Crystal; Space group; Functional; Formation energy per atom [eV/atom]; experimental value
rhombohedral lithium niobate; R3c, no. 161; vdW-DF-cx; -2.7; formation enthalpy -1338 kJ/mol